First-principles data

NiAl (110) bonded to rutile-type GeO2 (100) by r2SCAN+rVV10 with HSE06 band edges -> n-type SBH -0.41 eV
rhombohedral KLaO2 (0001)/tetragonal Bi2O2Se (101) interface by r2SCAN+rVV10 -> work of separation W_sep 0.89 J/m2, shortest distance across the interface 2.32 angstrom, dipole potential step across the interface -3.21 eV
V3Ge on GaN (0001) by r2SCAN with HSE06 band edges (remark: this method failed its lab check) -> n-type SBH 1.64 eV, p-type SBH 1.51 eV
HfNCl/W0.5Mo0.5Te2 heterobilayer by HSE06 with r2SCAN's spin-orbit shift -> theoretical band gap E_g of W0.5Mo0.5Te2 1.286 eV, theoretical band gap E_g of HfNCl 3.373 eV
monolayer HfSe2 on HfN(100) by r2SCAN+rVV10 -> unrelaxed work of separation W_sep 1.708 J/m2, sheet-to-surface distance 2.755 angstrom, contact work function 2.288 eV, ΔE_vac on adding the sheet 2.432 eV
F-43m CdTe(100) on I-42d AgInTe2(001), fit 2 by r2SCAN+rVV10 with HSE06 band edges (remark: not checked against measurements) -> hole barrier from CdTe into AgInTe2 -0.35 eV, electron barrier from AgInTe2 into CdTe 0.15 eV
Ge/Al0.125Ga0.875As on GaAs(110) by HSE06+SOC (remark: this method failed a lab check: barrier for electrons) -> electron barrier from Ge into Al0.125Ga0.875As 0.055 eV
orthorhombic Si2CN4 (100)/cubic Fe (110) interface by r2SCAN+rVV10 (remark: this method missed its lab check) -> electronic contribution to the film's out-of-plane dielectric constant 2.89